Computed values

crystal, space group, method, net magnetic moment μ [μB/atom]
Rh3CuGa6, P3m1, DFT (r2SCAN), 0.0